DFT results

Calculations on boron triiodide [#176] with r2SCAN+rVV10 yield a net magnetic moment μ of 0.00 Bohr magnetons per atom.